First-principles data

MgZn3Se4 [P-43m], Au on Zn's site, an ordered alloy by r²SCAN with HSE06 band edges (remark: a further charge may be stable; this method missed its lab check) => highest stable charge 0.00 e, lowest stable charge -1 e
monoclinic arsenic triselenide, I-for-Se substitution, on the 4e site with 2 As neighbours at a mean 2.43 Å by r²SCAN+rVV10 with HSE06 band edges (remark: a further charge may be stable; this method missed its lab check) => highest stable charge 1 e, lowest stable charge 0.00 e